VNb₂HfO₈ in #65, uniaxial [001] strain of -0.8% by PBEsol → distance from oxygen to the furthest atom in its first coordination sphere 2.068 angstrom, average strain perpendicular to the loading direction 0.260 %
GeSi₃O₈ in #12, biaxially strained by -1.6% in the (001) plane by PBEsol → distance from oxygen to the furthest atom in its first coordination sphere 1.901 angstrom, perpendicular strain ε⊥ along the (001) normal 1.592 %
alpha-LaB₃O₆, biaxially strained by +2.4% in the (001) plane by PBEsol → distance from oxygen to the furthest atom in its first coordination sphere 1.491 angstrom, perpendicular strain ε⊥ along the (001) normal -2.342 %
TiHfO₄ in #7, uniaxial [010] strain of +3.6% by PBE (remark: doubtful: the result may have an error that comes from the set-up or the analysis) → distance from oxygen to the furthest atom in its first coordination sphere 2.202 angstrom